{"compound": "Ti2Se3S", "system": "2D sheet, both in-plane lattice constants changed by +1.5%", "method": "DFT-PBE", "E_strain [meV per atom]": 4.595, "avg. in-plane σ2D (tension > 0) [N/m]": 1.433}
{"compound": "SiO2", "space_group": "I-4", "system": "biaxial ε∥ = -0.75%, (110) plane", "method": "non-SCC DFTB (tight binding)", "remark": "doubtful", "E_strain [meV per atom]": 0.347, "mean in-plane stress (negative in compression) [GPa]": -0.493}
{"compound": "Zn2SeTe", "space_group": "R3m", "system": "biaxial ε∥ = +0.5%, (0001) plane", "method": "DFT (LDA)", "E_strain [meV per atom]": 0.476, "mean in-plane stress (negative in compression) [GPa]": 0.587}
{"compound": "BaPbSn2O6", "space_group": "P4/mmm", "system": "+0.5% uniaxial strain parallel to [100]", "method": "SevenNet-l3i5 (machine-learned potential)", "E_strain [meV per atom]": 0.240, "tension-positive uniaxial stress [GPa]": 1.060}
{"compound": "K4InTaCl12", "space_group": "R-3m", "system": "+1.5% biaxial strain in the (0001) plane", "method": "PET-OMAD-S+D3(BJ) (machine-learned potential)", "E_strain [meV per atom]": 1.203, "mean in-plane stress (negative in compression) [GPa]": 0.471}
{"compound": "LiAgGa2O4", "space_group": "P3m1", "system": "+1.2% uniaxial strain parallel to [0001]", "method": "DFT-PBEsol", "E_strain [meV per atom]": 0.550, "tension-positive uniaxial stress [GPa]": 1.437}
{"compound": "InGa5Al2N8", "space_group": "I-4m2", "system": "biaxial ε∥ = -0.5%, (001) plane", "method": "MACE-MPA-0+D3(BJ) (machine-learned potential)", "E_strain [meV per atom]": 0.415, "mean in-plane stress (negative in compression) [GPa]": -1.101}
{"compound": "SnSSe", "system": "sheet, -1.6% biaxial strain in its plane", "method": "PET-MAD-S 1.6 (machine-learned potential)", "E_strain [meV per atom]": 6.193, "avg. in-plane σ2D (tension > 0) [N/m]": -1.573}
{"compound": "Ta3NbO10", "space_group": "Pm", "system": "uniaxial strain ∥ [001]: +1.5%, transverse dimensions constant", "method": "PET-OMat-S (machine-learned potential)", "E_strain [meV per atom]": 3.112, "tension-positive uniaxial stress [GPa]": 4.593}
{"compound": "tetragonal perovskite BaTiO3", "system": "biaxial ε∥ = +2%, (001) plane", "method": "DFT-PBE", "E_strain [meV per atom]": 7.506, "mean in-plane stress (negative in compression) [GPa]": 4.513}
{"compound": "wurtzite ZnO", "space_group": "P63mc", "system": "-3% biaxial strain in the (0001) plane", "method": "Tersoff (force field)", "E_strain [meV per atom]": 15.21, "mean in-plane stress (negative in compression) [GPa]": -6.824}
{"compound": "Sr3Ir2O7", "space_group": "Ccce", "system": "-2% uniaxial strain along [100]", "method": "DFT-PBEsol", "E_strain [meV per atom]": 1.807, "tension-positive uniaxial stress [GPa]": -2.228}
{"compound": "Al3B5C", "space_group": "Amm2", "system": "biaxial ε∥ = -1.5%, (001) plane", "method": "PET-OMAD-S (machine-learned potential)", "E_strain [meV per atom]": 5.127, "mean in-plane stress (negative in compression) [GPa]": -6.775}
{"compound": "Cs2Au2I3Cl3", "space_group": "Fmm2", "system": "-3.6% uniaxial strain along [001], other dimensions held", "method": "DFT-PBE", "remark": "doubtful", "E_strain [meV per atom]": 3.268}
{"compound": "calcite-type GaBO3", "space_group": "R-3c", "system": "+1% biaxial strain in the (0001) plane", "method": "DFT-PBEsol", "E_strain [meV per atom]": 2.460, "mean in-plane stress (negative in compression) [GPa]": 4.887}
{"compound": "YScN2", "space_group": "P4/mmm", "system": "+1.6% uniaxial strain parallel to [110]", "method": "PET-MAD-S 1.6 (machine-learned potential)", "E_strain [meV per atom]": 3.088, "tension-positive uniaxial stress [GPa]": 4.576}
{"compound": "ZrS2", "system": "2D sheet, uniaxial strain εxx = +0.75%, x ∥ shortest lattice vector", "method": "DFT (LDA)", "E_strain [meV per atom]": 0.546, "in-plane uniaxial stress (+ tensile, − compressive) [N/m]": 0.614}
{"compound": "Ba3B6Ge2O16", "space_group": "P-1", "system": "biaxial ε∥ = -2%, (001) plane", "method": "DFT-PBEsol", "E_strain [meV per atom]": 5.398, "mean in-plane stress (negative in compression) [GPa]": -3.686}
{"compound": "KLaSn2O6", "space_group": "P4/mmm", "system": "+2% uniaxial strain parallel to [001]", "method": "CHGNet 0.3.0+D3(BJ) (machine-learned potential)", "E_strain [meV per atom]": 3.189, "tension-positive uniaxial stress [GPa]": 3.711}
{"compound": "Ga3AlN4", "space_group": "P3m1", "system": "-1% uniaxial strain parallel to [0001]", "method": "DFT-PBEsol", "E_strain [meV per atom]": 1.283, "tension-positive uniaxial stress [GPa]": -3.253}
{"compound": "TiNiCu2Al8", "space_group": "P422", "system": "biaxial ε∥ = +1.2%, (110) plane", "method": "EAM (force field)", "E_strain [meV per atom]": 0.657, "mean in-plane stress (negative in compression) [GPa]": 0.540}
{"compound": "ZrO2", "space_group": "Pca2_1", "system": "uniaxial strain ∥ [100]: +2.4%, transverse dimensions constant", "method": "DFT-r2SCAN", "E_strain [meV per atom]": 6.176, "tension-positive uniaxial stress [GPa]": 7.208}
{"compound": "Li2TiO3", "space_group": "C2/c", "system": "-1.6% biaxial strain in the (001) plane", "method": "rigid-ion Morse (force field)", "E_strain [meV per atom]": 4.032, "mean in-plane stress (negative in compression) [GPa]": -4.676}
{"compound": "CdSnSi2O7", "space_group": "C2", "system": "biaxial ε∥ = -1.5%, (001) plane", "method": "MACE-MPA-0 (machine-learned potential)", "E_strain [meV per atom]": 3.473, "mean in-plane stress (negative in compression) [GPa]": -3.021}